DFT results

fluorinated (-111) face of monoclinic-phase HfO2 carrying 18.3 fluorine atoms per square nanometer, F atom (bonded to Xe, and to Hf of the surface) of intact adsorbed XeF2, θ = 0.76 nm⁻²
functional: PBEsol ΔSCF on r2SCAN+rVV10 geometries
remark: its lab check passed, but had no case like this; the surface is metastable, as it has a lower form; a bond of the surface opens
core-level F 1s binding energy (from the vacuum level of the adsorbate-free surface, calibrated to one measured line): 692.23 eV

(0001) surface of AlN with three fluorine atoms for every four outermost aluminum atoms, surface F atom (bonded to Al; 0.1 Å below the adsorbate-free surface's top heavy atom; one of 4 alike) beside intact adsorbed Hf(NMe2)4, θ = 1.00 nm⁻²
functional: HSE06 ΔSCF on r2SCAN+rVV10 geometries
remark: its lab check passed, but had no case like this; the slab has an unscreened polarization field; partly dissociated, with a bond stretched by over 18%; the slab's own field lowers the top's lines by roughly 0.55 eV against the substrate's; a bond of the surface opens
core-level F 1s binding energy (from the vacuum level of the adsorbate-free surface, calibrated to one measured line): 690.31 eV

clean (10-10) surface of wurtzite ZnO, F atom (bonded to 3 Zn of the surface) of the adsorbed product of the step WF5* → WF4* + F* (earlier: WF6 dissociates at its bond to F), θ = 0.75 nm⁻²
functional: PBEsol ΔSCF on r2SCAN+rVV10 geometries
remark: its lab check passed, but had no case like this; the product may have lower forms
core-level F 1s binding energy (from the vacuum level of the adsorbate-free surface, calibrated to one measured line): 690.13 eV

bare β-Si3N4(0001), F atom (bonded to Si of the surface; one of 2 alike) of reacted CHF3 (split into CHF (on N) and 2 × F (on Si)), coverage 0.67 per nm²
functional: HSE06 ΔSCF on r2SCAN+rVV10 geometries
remark: its lab check passed, but had no case like this; the surface is metastable, as it has a lower form; other products may be lower
core-level F 1s binding energy (from the vacuum level of the adsorbate-free surface, calibrated to one measured line): 691.26 eV